Cd3SnSe5 in P1; a fit to the RPA's screening (on r2SCAN's bands); inverse range of the screening 1.18 Å⁻¹
rutile (titanium(IV) oxide); a fit to the RPA's screening (on r2SCAN's bands); inverse range of the screening 1.44 Å⁻¹
ordered TlI1.5Br0.5 in I4mm; a fit to the RPA's screening (on r2SCAN's bands); inverse range of the screening 1.10 Å⁻¹
tetragonal BiOCl in P4/nmm; a fit to the RPA's screening (on r2SCAN's bands); inverse range of the screening 1.32 Å⁻¹